Computed values

compound; space group; functional; ρ_calc [g/cm^3]
GaGeF5; Immm; r2SCAN meta-GGA; 3.98